First-principles data

formula  symmetry  functional  remark  result
monoclinic Ba3P3N7  P2/c, No. 13  DFT-HSE06  -  high-frequency dielectric constant 4.39; index of refraction (n) 2.09; birefringence 0.068; sub-bandgap reflectance 0.125; α_e 24.8 Å³ per formula unit
orthorhombic ScAlN2  Pmc2_1, No. 26  DFT-HSE06  -  high-frequency dielectric constant 5.07; index of refraction (n) 2.25; birefringence 0.075; sub-bandgap reflectance 0.148; α_e 6.67 Å³ per formula unit
tetragonal BeCdGe2As4  I-4, No. 82  DFT-HSE06  -  high-frequency dielectric constant 11.8; index of refraction (n) 3.43; birefringence 0.067; sub-bandgap reflectance 0.301; α_e 33.5 Å³ per formula unit
orthorhombic KNd2CuS4  Cmcm, No. 63  DFT-r2SCAN  -  high-frequency dielectric constant 5.92; lattice contribution to the static dielectric constant 8.96; index of refraction (n) 2.43; birefringence 0.254; sub-bandgap reflectance 0.174; α_e 29.3 Å³ per formula unit
trigonal CaMgSnF6  P312, No. 149  DFT-r2SCAN  has imaginary modes  high-frequency dielectric constant 2.49; index of refraction (n) 1.58; birefringence 0.007; sub-bandgap reflectance 0.050; α_e 10.7 Å³ per formula unit; highest polar longitudinal optical phonon frequency 516 1/cm
defect chalcopyrite cadmium indium telluride  -  DFT-HSE06  -  high-frequency dielectric constant 8.04; index of refraction (n) 2.84; birefringence 0.010; sub-bandgap reflectance 0.229; α_e 41.3 Å³ per formula unit
monoclinic lutetium metaphosphate  Cc, No. 9  DFT-HSE06  -  high-frequency dielectric constant 2.41; index of refraction (n) 1.55; birefringence 0.021; sub-bandgap reflectance 0.047; α_e 14.1 Å³ per formula unit
rhombohedral FeSiP3O11  R-3c, No. 167  r2SCAN+U and HSE06  -  high-frequency dielectric constant 2.72; lattice contribution to the static dielectric constant 3.63; index of refraction (n) 1.65; birefringence 0.008; sub-bandgap reflectance 0.060; α_e 17.1 Å³ per formula unit
hexagonal WMo2Te6  P-6m2, No. 187  DFT-HSE06  -  high-frequency dielectric constant 13.6; index of refraction (n) 3.69; birefringence 1.561; sub-bandgap reflectance 0.329; α_e 46.1 Å³ per formula unit
tetragonal SrCu2SiS4  I-42m, No. 121  DFT-r2SCAN  -  high-frequency dielectric constant 6.30; lattice contribution to the static dielectric constant 3.80; index of refraction (n) 2.51; birefringence 0.216; sub-bandgap reflectance 0.185; α_e 24.1 Å³ per formula unit
LiMnTiF6  P321  r2SCAN+U and HSE06  has imaginary modes  high-frequency dielectric constant 2.31; index of refraction (n) 1.52; birefringence 0.002; sub-bandgap reflectance 0.043; α_e 7.55 Å³ per formula unit; highest polar longitudinal optical phonon frequency 629 1/cm
Cu2CdSiSe4  I-42m  DFT-r2SCAN  -  high-frequency dielectric constant 8.51; lattice contribution to the static dielectric constant 2.67; index of refraction (n) 2.92; birefringence 0.038; sub-bandgap reflectance 0.240; α_e 30.5 Å³ per formula unit
trigonal Sr3NiTa2O9  P-3m1, No. 164  r2SCAN+U and HSE06  -  high-frequency dielectric constant 4.11; lattice contribution to the static dielectric constant 32.8; index of refraction (n) 2.03; birefringence 0.013; sub-bandgap reflectance 0.115; α_e 23.3 Å³ per formula unit
CaBiCuSe3  P21/m  r2SCAN and r2SCAN+rVV10  -  high-frequency dielectric constant 9.47; lattice contribution to the static dielectric constant 21.8; index of refraction (n) 3.08; birefringence 0.332; sub-bandgap reflectance 0.260; α_e 26.0 Å³ per formula unit
orthorhombic Sr2PdO4  Pbam, No. 55  DFT-HSE06  -  high-frequency dielectric constant 5.22; index of refraction (n) 2.29; birefringence 0.624; sub-bandgap reflectance 0.153; α_e 13.9 Å³ per formula unit
tetragonal MgCdZn2O4  I-42m, No. 121  DFT-HSE06  -  high-frequency dielectric constant 3.67; index of refraction (n) 1.92; birefringence 0.007; sub-bandgap reflectance 0.099; α_e 11.5 Å³ per formula unit